MS2 run on trigonal HfSSe [P3m1], sheet, 3-layer (remark: doubtful) finished: electron affinity (EA) = 5.1 eV